Relaxed structures from a DFT study of cyclo[C(CO)CHCHCHCH] adsorbed on Pt(111)

They can include metastable forms and reference structures, such as a clean host or a free molecule. Learned potentials proposed many of the starting structures, and made any amorphous part.

A slab (C6H4OPt76), relaxed in rev-vdW-DF2 with the first 38 atoms held:
87
Lattice="12.1874 0 0 -6.0937 10.5546 0 0 0 22.5" pbc="T T F"
Pt 0 0 6
Pt 4.811 0.555 6
Pt 9.622 1.111 6
Pt 2.245 1.667 6
Pt 7.056 2.222 6
Pt -0.321 2.777 6
Pt 4.49 3.333 6
Pt 9.301 3.889 6
Pt 1.924 4.444 6
Pt 6.735 5 6
Pt -0.641 5.555 6
Pt 4.169 6.111 6
Pt -3.207 6.666 6
Pt 1.604 7.222 6
Pt 6.414 7.777 6
Pt -0.962 8.333 6
Pt 3.849 8.888 6
Pt -3.528 9.444 6
Pt 1.283 9.999 6
Pt 3.207 0.37 8.283
Pt 8.018 0.926 8.283
Pt 0.641 1.481 8.283
Pt 5.452 2.037 8.283
Pt 10.263 2.592 8.283
Pt 2.886 3.148 8.283
Pt 7.697 3.703 8.283
Pt 0.321 4.259 8.283
Pt 5.132 4.814 8.283
Pt -2.245 5.37 8.283
Pt 2.566 5.925 8.283
Pt 7.377 6.481 8.283
Pt 0 7.036 8.283
Pt 4.811 7.592 8.283
Pt -2.566 8.147 8.283
Pt 2.245 8.703 8.283
Pt -5.132 9.258 8.283
Pt -0.321 9.814 8.283
Pt 4.49 10.369 8.283
Pt 6.405 0.748 10.533
Pt 11.228 1.306 10.534
Pt 8.66 2.416 10.526
Pt 6.085 3.523 10.538
Pt -1.276 4.081 10.53
Pt 8.335 5.202 10.518
Pt -1.6 6.861 10.527
Pt -4.178 7.983 10.533
Pt 0.644 8.518 10.52
Pt 5.455 9.089 10.536
Pt -1.93 9.641 10.533
Pt 2.883 10.182 10.531
Pt 1.615 0.23 10.58
Pt 3.833 1.867 10.589
Pt 1.307 2.969 10.596
Pt 3.53 4.638 10.569
Pt 0.981 5.716 10.578
Pt 5.738 6.305 10.595
Pt 3.225 7.385 10.6
Pt 12.171 0.023 12.835
Pt 4.825 0.551 12.832
Pt 9.617 1.147 12.827
Pt 7.096 2.229 12.823
Pt -0.368 2.806 12.818
Pt 4.581 3.327 12.838
Pt 9.304 3.92 12.827
Pt 6.802 5.029 12.801
Pt -0.697 5.609 12.825
Pt -3.215 6.707 12.827
Pt 1.543 7.328 12.812
Pt 6.431 7.83 12.834
Pt -0.982 8.37 12.832
Pt 3.845 8.96 12.833
Pt -3.525 9.466 12.84
Pt 1.285 10.041 12.832
Pt 1.873 4.513 12.924
Pt 4.162 6.183 13.04
Pt 2.214 1.636 13.061
C 4.225 3.79 14.838
C 2.128 2.294 14.942
C 2.744 3.66 14.868
C 2.137 4.96 15.012
C 4.491 5.247 15.007
C 3.244 5.947 15.082
H 4.806 3.08 15.44
H 5.427 5.614 15.429
H 1.158 5.143 15.457
H 3.112 6.936 15.522
O 1.69 1.738 15.911

A slab (C6H4OPt76), relaxed in rev-vdW-DF2 with the first 38 atoms held:
87
Lattice="12.1874 0 0 -6.0937 10.5546 0 0 0 22.5" pbc="T T F"
Pt 0 0 6
Pt 4.811 0.555 6
Pt 9.622 1.111 6
Pt 2.245 1.667 6
Pt 7.056 2.222 6
Pt -0.321 2.777 6
Pt 4.49 3.333 6
Pt 9.301 3.889 6
Pt 1.924 4.444 6
Pt 6.735 5 6
Pt -0.641 5.555 6
Pt 4.169 6.111 6
Pt -3.207 6.666 6
Pt 1.604 7.222 6
Pt 6.414 7.777 6
Pt -0.962 8.333 6
Pt 3.849 8.888 6
Pt -3.528 9.444 6
Pt 1.283 9.999 6
Pt 3.207 0.37 8.283
Pt 8.018 0.926 8.283
Pt 0.641 1.481 8.283
Pt 5.452 2.037 8.283
Pt 10.263 2.592 8.283
Pt 2.886 3.148 8.283
Pt 7.697 3.703 8.283
Pt 0.321 4.259 8.283
Pt 5.132 4.814 8.283
Pt -2.245 5.37 8.283
Pt 2.566 5.925 8.283
Pt 7.377 6.481 8.283
Pt 0 7.036 8.283
Pt 4.811 7.592 8.283
Pt -2.566 8.147 8.283
Pt 2.245 8.703 8.283
Pt -5.132 9.258 8.283
Pt -0.321 9.814 8.283
Pt 4.49 10.369 8.283
Pt 6.428 0.728 10.523
Pt 3.853 1.859 10.526
Pt 8.687 2.382 10.525
Pt 1.282 2.977 10.524
Pt 6.11 3.517 10.521
Pt -1.274 4.062 10.533
Pt 3.541 4.649 10.534
Pt 8.359 5.185 10.541
Pt 0.963 5.753 10.534
Pt 3.199 7.42 10.541
Pt 2.889 10.161 10.543
Pt 1.597 0.188 10.563
Pt 11.255 1.254 10.585
Pt 5.792 6.328 10.562
Pt -1.603 6.857 10.565
Pt -4.153 7.974 10.568
Pt 0.582 8.511 10.611
Pt 5.48 9.069 10.621
Pt -1.934 9.626 10.573
Pt 4.89 0.634 12.798
Pt 9.637 1.092 12.845
Pt 2.272 1.79 12.808
Pt 7.095 2.214 12.819
Pt -0.304 2.798 12.839
Pt 4.513 3.375 12.823
Pt 9.326 3.825 12.825
Pt 1.942 4.487 12.83
Pt 6.744 4.95 12.806
Pt -0.603 5.537 12.827
Pt 4.182 6.131 12.833
Pt 1.597 7.234 12.85
Pt 3.851 8.881 12.848
Pt -3.481 9.619 12.848
Pt 1.282 9.993 12.847
Pt -3.165 6.553 12.853
Pt 6.495 7.697 12.95
Pt -0.018 0.046 13.066
Pt -1.036 8.304 13.089
C -3.331 7.181 14.833
C 7.505 7.86 14.827
C -2.251 8.229 14.934
C -4.377 9.31 14.853
C -5.489 10.323 14.947
C -2.96 9.529 14.956
H -2.508 10.457 15.308
H -3.223 6.291 15.465
H 6.744 7.486 15.527
H -1.429 8.059 15.642
O 0.177 0.286 15.941
